Simulation summary

Crystal, Symmetry, Case, Functional, Remark, Result
adsorbed CH3C on the Ni/Si-terminated (111) surface of NiSi, -, 1.16 nm² cell, r2SCAN+rVV10//rev-vdW-DF2, "not checked against measurements; the surface itself rearranges; at best metastable in rev-vdW-DF2; a forced packing, past saturation", "integral formation energy per adsorbate at 11.2 nm⁻², CH4(g)/H2(g) references 2.84 eV"
"dissociative electron ionisation of an isolated CH2FI molecule into CH2F⁺, atomic iodine and 2 outgoing electrons", -, -, CCSD(T)//ωB97X-D3(BJ), -, thermochemical threshold at 0 K 11.21 eV
Si(100)-(2×1):H with H–Si–Si–H dimers, -, "O atom (in CO2; bonded to C, and to Si of the surface) of reacted CO2 (inserted into a surface Si-Si bond), coverage 0.85 per nm²", r2SCAN ΔSCF on r2SCAN+rVV10 geometries, other products may be lower, "EB(O 1s) (adsorbate-free surface E_vac = 0, calibrated to one experimental line) 536.79 eV"
hexagonal BaPt5, P6/mmm, r2SCAN structure, DFT (PBEsol), -, "resistivity–mean free path product for transport along a, constant-λ approximation 16.5 ×10⁻¹⁶ Ω m²; ρ₀λ product along c (constant mean free path approximation) 10.6 ×10⁻¹⁶ Ω m²; ratio λ/⟨σ⟩ of mean free path to direction-averaged conductivity (constant λ) 13.9 ×10⁻¹⁶ Ω m²"
gas-phase dissociative electron attachment e⁻ + SiMe2(SiMe3) → SiMe2⁻ + SiMe3, -, -, PBE0-D3(BJ)//ωB97X-D3(BJ), not checked against measurements, thermochemical threshold at 0 K 1.97 eV
O2 as a molecular interstitial in an amorphous oxide with cation composition In:Zn = 5:1, -, "mean over sites beside voids, Fermi level at the conduction band minimum, against O2 gas", DD-PBE0, "a learned potential made the glass; not checked against measurements, and a related check on crystals missed; without dispersion", charged-state formation energy (q = 0) 1.09 eV; charged-state formation energy (q = -1) 0.40 eV; charged-state formation energy (q = -2) 0.24 eV
adsorbed CH on the Co/Si-terminated (100) surface of CoSi, -, 1.17 nm² cell, optB88-vdW//rev-vdW-DF2, not checked against measurements; lies above a mixture of thinner and denser layers in rev-vdW-DF2, "integral formation energy per adsorbate at 8.5 nm⁻², CH4(g)/H2(g) references 1.82 eV"
"Ba,W-codoped polar orthorhombic ZrO2 (Pca2₁) with 6.25% Ba and 6.25% W on the cation sites", -, "stress-free, one quasi-random Zr28Ba2W2O64 cell, single domain, axis 1 the long one and 3 along the polarization as counted from fluorite", DFT (r2SCAN), not checked against measurements; the polar phase is strongly distorted; functionals disagree widely, 33 component of the piezoelectric stress tensor e -4.76 C/m²
Al(CH3)3Cl_ads → Al(CH3)3_ads + Cl_ads on aluminum-terminated Al3Ta(110), -, -, harmonic transition-state theory on optB88-vdW//rev-vdW-DF2, "the same calculation in rev-vdW-DF2 missed its lab check on barriers; only an estimate, as no saddle converged", "log10 of the rate constant of the forward reaction in s⁻¹ at 200 °C 9.7; log10 of the rate constant of the forward reaction in s⁻¹ at 300 °C 10.3; log10 of the rate constant of the forward reaction in s⁻¹ at 400 °C 10.8; log10(k_rev/s⁻¹) at 300 °C, per site at unit coverages 9.6"
romarchite (SnO), -, "complex formed by interstitial H and interstitial H (H_{i}–H_{i}), charge 0, atom: Sn with 4 O at 2.20 Å, 2.3 Å from the defect", DFT (r2SCAN), -, ground-state partial charge on tin from Bader analysis 1.38 e; Bader charge difference Δq of Sn (defective minus pristine crystal) 0.06 e
amorphous InGaZnO4, -, "Ga atom (neighbours O at 1.84, 1.85, 1.86 and 1.88 Å; nearest metal Zn at 3.12 Å; 4.6 Å from the defect) at an O vacancy (charge +1; the missing O was bonded to 1 In and 3 Zn; nearest metals Zn at 1.9 Å, Zn at 2.0 Å, In at 2.2 Å, Zn at 2.4 Å and Ga at 3.4 Å)", HSE06 on r2SCAN geometries, a learned potential made the glass; it may ionize in a larger cell; this form is never the stable one in HSE06, s-like net spin within the atom's PAW radius 0.007 electrons; p-electron spin moment of the atom within its PAW sphere 0.004 electrons; on-site d spin population (PAW sphere) 0.000 electrons
cubic Al, Fm-3m, "cleavage along a (111) plane doped with V at Al sites, 3.63 V per nm² or 1 per 4 primitive cells of the plane, neutral cell, cut between atomic planes 2.30 Å apart, with V on the relaxed surface after cleaving", DFT (r2SCAN), -, workfunction (of the face with V) 4.14 eV